With HSE06, we obtain for Sn on Ga's site with added H near the interface of amorphous Al2O3 on β-Ga2O3(-201) (0.5 Å into the β-Ga2O3 from interface 1) (remark: one site in one model; not checked against measurements) a binding energy (positive if bound) relative to interstitial H 4.3 Å into the β-Ga2O3 (Fermi level at the VBM of β-Ga2O3) of 0.10 eV and a binding energy (positive if bound) relative to interstitial H 4.3 Å into the β-Ga2O3 (Fermi level at mid-gap of β-Ga2O3) of 0.10 eV.